Calculated properties

| Compound | Case | Theory | Remark | Initial-state oxygen 1s core-electron binding energy minus its mean value in the film without defects [eV] | Initial-state O 1s core-level binding energy shift relative to the same atom in the defect-free structure [eV] |
|---|---|---|---|---|---|
| amorphous-phase InGaZnO4 | O atom (bonded to 1 In and 3 Ga; to 1 In and 2 Ga without the defect; 2.76 Å from the defect) at an O vacancy (charge 0; the missing O was bonded to 2 Ga and 1 Zn; nearest metals Ga at 1.1 Å, Zn at 2.1 Å, Ga at 2.8 Å, Ga at 3.0 Å and Ga at 3.2 Å) | r²SCAN | not checked against measurements; a learned potential made the glass; with the core hole its sign may differ | 0.49 | 0.40 |